Calculated properties

crystal & system & method & remark & mean energy of the third-lowest majority-spin Ta d level in the conduction band (above the valence band edge) [eV] & bottom of the third-lowest majority-spin Ta d level in the conduction band (above the valence band edge) [eV] & top of the third-lowest majority-spin Ta d level in the conduction band (above the valence band edge) [eV] & filling of the third-lowest majority-spin Ta d level in the conduction band [%] & share on Ta of the third-lowest majority-spin Ta d level in the conduction band [%] \\
\hline
β-Ga2O3 (C2/m) with Ta on 8.33% of the Ga sites (3.2×10²¹ cm⁻³) & periodic array of neutral dopants, site beside 6 O, at the undoped r2SCAN lattice, no spin-orbit coupling & DFT (r2SCAN) & not checked against measurements; dopant states pin the Fermi level, so the carrier count is an estimate & 5.13 & 5.08 & 5.31 & 0.0 & 72 \\